First-principles data

compound  functional  remark  Allen-Feldman thermal conductivity at 300 K [W/(m K)]  thermal diffusivity at 300 K [mm²/s]
amorphous Al–Na–Si–O (18.3 at.% Al, 12.3 at.% Na, 11.9 at.% Si and 57.4 at.% O)  r²SCAN+rVV10  a learned potential made the glass; this method failed its lab check; its conductivities tend to be low  0.912  0.443